DFT results

O-vacancy defect near the Hf0.5Zr0.5O2(100) (orthorhombic)/Al2O3 (amorphous) interface, 3.4 Å into the amorphous Al2O3 from interface 1, at a site bonded to 3 Al by hybrid DFT (HSE06) (remark: one site in one model; a metastable level; the defect moves or rebonds away from this site; a lower structure may be missing; this method missed its lab check) => (+2/+1) charge transition level above the VBM of orthorhombic Hf0.5Zr0.5O2 5.39 eV, EC − ε(+2/+1) for orthorhombic Hf0.5Zr0.5O2 0.17 eV, defect level (+2/+1) above EV of a-Al2O3 4.94 eV, energy from the +2/+1 transition level up to the amorphous Al2O3 CBM 0.50 eV